* cubic Ta (elemental tantalum) (Im-3m), (112)[-1-11] shear loading, all other σij = 0: r2SCAN (remark: not checked against measurements; approximate; only a few wavevectors were tested) ideal strength (true stress, limited by phonon instability) 5.99 GPa, engineering shear strain γ at first instability 15.9 %